Computed values

We ran DFT-r2SCAN on PdSi3P2 (#1) (remark: signs depend on the cell's orientation) and found that its piezoelectric strain tensor component d21 is 1.5 pC/N, its piezoelectric strain tensor component d22 is -3.4 pC/N, its piezoelectric strain tensor component d23 is 0.9 pC/N, its piezoelectric strain tensor component d24 is 0.6 pC/N, its piezoelectric strain tensor component d25 is -1.2 pC/N and its piezoelectric strain tensor component d26 is 2.1 pC/N.
When CrIn2ScO6 (#146) is calculated with r2SCAN+U and HSE06 (remark: signs depend on the cell's orientation), the piezoelectric strain tensor component d11 is 0.3 pC/N, the piezoelectric strain tensor component d14 is 0.9 pC/N, the piezoelectric strain tensor component d15 is -0.9 pC/N, the piezoelectric strain tensor component d22 is 0.3 pC/N, the piezoelectric strain tensor component d31 is 1.4 pC/N and the piezoelectric strain tensor component d33 is -5.8 pC/N.
When SiAs4Se8 (F-43m) is calculated with r2SCAN+rVV10 and r2SCAN (remark: signs depend on the cell's orientation), the piezoelectric strain tensor component d14 is -26.1 pC/N.
We ran r2SCAN+U and HSE06 on V2CrScO6 (#1) (remark: signs depend on the cell's orientation) and found that its piezoelectric strain tensor component d31 is 0.3 pC/N, its piezoelectric strain tensor component d32 is 0.3 pC/N, its piezoelectric strain tensor component d33 is -1.4 pC/N, its piezoelectric strain tensor component d34 is -0.3 pC/N, its piezoelectric strain tensor component d35 is -1.8 pC/N and its piezoelectric strain tensor component d36 is 0.4 pC/N.